Computed values

trigonal Nb₄Cr₂C₃ (P3̄m1, trigonal), lattice parameters set to Ta₂Nb₄C₃ values; GGA-PBE; spin polarisation of the electronic states near the Fermi level: 5.44 %; maximum local spin moment: 0.150 Bohr magnetons
CoAg2Al (P3m1), at 5 GPa; GGA-PBE (remark: doubtful); spin polarisation of the electronic states near the Fermi level: -33.00 %; maximum local spin moment: 1.034 Bohr magnetons
CsCl-type CoTi; r2SCAN+rVV10 (remark: doubtful); spin polarisation of the electronic states near the Fermi level: 66.74 %
hexagonal BiGaFe₃Y (P6̄m2, hexagonal), lattice parameters set to YRu₃GaBi values; GGA-PBEsol (remark: doubtful); spin polarisation of the electronic states near the Fermi level: -9.48 %
orthorhombic RuTiCa₂O₆ (Pmm2, orthorhombic); GGA-PBE (remark: doubtful); spin polarisation of the electronic states near the Fermi level: 23.84 %; maximum local spin moment: 0.359 Bohr magnetons
hexagonal MoFe₂ (P6₃/mmc, hexagonal); r2SCAN+rVV10 (remark: doubtful: the average over energy may be far from the value at the Fermi level itself, and can even change the other way); spin polarisation of the electronic states near the Fermi level: -6.63 %
tetragonal Pt₃Fe₂ (I4/mmm, tetragonal); GGA-PBE (remark: doubtful); spin polarisation of the electronic states near the Fermi level: -36.66 %
monoclinic CuAu₂Pd₂Co (Pm, monoclinic), (001) biaxial strain, ε = -1%; GGA-PBE; spin polarisation of the electronic states near the Fermi level: -57.52 %; maximum local spin moment: 1.953 Bohr magnetons; E_strained − E_unstrained: 2.644 meV/atom; average in-plane stress (tensile positive): -2.718 GPa